First-principles data

r2SCAN meta-GGA predicts that CaAg2Au(105) surface [I4/mmm, no. 139] has a γ_surf of 0.8 J m⁻². r2SCAN meta-GGA predicts that the (101) surface of Nb2C [Pnma] has a γ_surf of 2.9 J m⁻². r2SCAN+rVV10 gives CdInPSe(01-15) surface [R3m, no. 160] (remark: may be polar) a γ_surf of 0.8 J m⁻². r2SCAN meta-GGA gives Sm2GeB2O8(111) surface [Pbcn, no. 60] a γ_surf of 1.3 J m⁻². r2SCAN meta-GGA gives Ag2BeSnTe4(211) surface [I-42m, no. 121] a γ_surf of 0.3 J m⁻². r2SCAN meta-GGA gives Fe7Al(110) surface [I4/mmm, no. 139] a γ_surf of 2.4 J m⁻². r2SCAN meta-GGA predicts that the (11-1) surface of Ag2HgGeTe2S2 [C2] has a γ_surf of 0.2 J m⁻². r2SCAN meta-GGA predicts that the (10-2) surface of Fe3Ni3B2 [P21] has a γ_surf of 2.6 J m⁻². r2SCAN meta-GGA predicts that the (11-20) surface of Ru5Ir [P-62m] has a γ_surf of 3.2 J m⁻². r2SCAN meta-GGA predicts that the (11-21) surface of TmNi3Ga2 [P6/mmm] (no spin) has a γ_surf of 1.8 J m⁻². r2SCAN+rVV10 predicts that alpha-elemental tin(211) surface [Fd-3m, no. 227] has a γ_surf of 0.9 J m⁻². In experiments on Sn (I41/amd), the mean surface energy is 0.673 J/m² (at melting point, in vacuum, zero creep). r2SCAN meta-GGA predicts that Cu3Nb2O8(010) surface [P-1, no. 2] has a γ_surf of 0.9 J m⁻². r2SCAN meta-GGA predicts that TiV2B4(015) surface [Immm, no. 71] has a γ_surf of 3.6 J m⁻². r2SCAN meta-GGA predicts that rhenium monosilicide(112) surface [P4/nmm, no. 129] has a γ_surf of 2.2 J m⁻². r2SCAN meta-GGA predicts that antiperovskite MgNi3C(111) surface has a γ_surf of 1.8 J m⁻². r2SCAN meta-GGA predicts that the (10-12) surface of TiCr2AlC2 [P63/mmc] has a γ_surf of 2.3 J m⁻².